Calculated properties

* hexagonal Co2AgAl intermetallic (P-6m2, #187): MACE-MPA-0 (machine-learned potential) formation energy 0.08 eV per atom
* orthorhombic MnFeCoNi5 intermetallic (Pmm2, #25): MACE-MPA-0 (machine-learned potential) formation energy -0.09 eV per atom